DFT results

[r²SCAN] (11-20)-oriented Al3 Co1 Ni1 Rh1 surface (P3m1, no. 156), film 6.1 angstroms in thickness: net magnetization = 0.2 μB per atom
[HSE12] Fe3 Mn1 Pd1 Pt1, (110) thin film, approximately 8 Å thick, indexed in the ordered unit cell, with Ni on the outermost Mn sites: net magnetization = 2.1 μB per atom